DFT results

With r²SCAN+rVV10, we obtain for a 2-atom Ru nanocluster on the Si(100)-(2×1) surface whose dimer atoms are each terminated by one Cl (lowest energy found, reactions with the surface allowed) (remark: may include a change of the surface itself; an atom lies within the surface; it reacts with the surface, and a lower structure may well be missing) a shortest Ru-Ru distance within the cluster of 2.65 Å, a shortest distance to a surface Si atom of 2.25 Å, a net Hirshfeld spin moment on the cluster of 0.0 μB and an adhesion energy against the free cluster frozen in this shape (positive if bound) of 8.14 eV.

With r2SCAN, we obtain for the O atom (of those within 4 Å) whose 1s level changes most at interstitial H (charge -1) in amorphous In-Ga-Zn-O (In:Ga:Zn = 5:1:3) (remark: such values missed their lab check; a learned potential made the glass; some sites include a lasting rearrangement of the glass; most sites probably have a lower form) a size of the quadrupole coupling C_Q of ¹⁷O (mean over 16 sites) of 3.27 MHz, a size of the quadrupole coupling C_Q of ¹⁷O (lowest of 16 sites) of 0.83 MHz, a size of the quadrupole coupling C_Q of ¹⁷O (highest of 16 sites) of 5.75 MHz, a scatter (1σ) of the size of the quadrupole coupling C_Q of ¹⁷O (over 16 sites) of 1.69 MHz, a size of the quadrupole coupling C_Q of ¹⁷O (mean over the 3 sites where it's bonded to 2 In and 2 Zn) of 2.13 MHz and a size of the quadrupole coupling C_Q of ¹⁷O (mean over the 3 sites where it's bonded to 4 In) of 2.40 MHz.

Calculations on HfCl4 adsorbed on a full inhibitor layer of 3-hexyne (bound by hexyne + H* → C6H11*; 2.7 per nm²), less one molecule per cell, on a-TiO2 with an OH site density of 4.1 sites/nm² (1.46 nm² surface unit cell) with r²SCAN+rVV10 (remark: one patch of a glass that a learned potential made) yield a shortest distance from the molecule's Cl to the surface's Ti of 2.66 Å, a shortest distance from the molecule's Hf to the surface's O of 2.13 Å, a height of the precursor's Hf above the undisturbed layer's top heavy atom of -2.6 Å and a net Bader charge of the adsorbed molecule of -0.09 e.

With ωB97M-V//PBE0-D3(BJ), we obtain for the gas-phase reaction AlH2(hmds) → AlH + SiMe3(NHSiMe3) (hmds: bis(trimethylsilyl)amido) (remark: not checked against measurements) an activation enthalpy at 298 K (one step) of 297.5 kJ/mol, a Gibbs energy of activation at 298 K and 1 bar (one step) of 296 kJ/mol, a Gibbs energy of activation at 500 K and 1 bar (one step) of 295 kJ/mol and a Gibbs energy of activation at 700 K and 1 bar (one step) of 295 kJ/mol.